the isolated neutral Si–Os diatomic system (collision: head-on, energy: CM frame, electronic state: lowest found) was studied in scalar-relativistic ωB97M-V (remark: not checked against measurements; lacks spin-orbit coupling, which matters here), where its distance of closest approach (at 1 eV) equals 1.669 Å, its distance of closest approach (at 3 eV) equals 1.608 Å, its distance of closest approach (at 10 eV) equals 1.474 Å, its distance of closest approach (at 30 eV) equals 1.282 Å, its distance of closest approach (at 100 eV) equals 1.031 Å and its distance of closest approach (at 300 eV) equals 0.801 Å.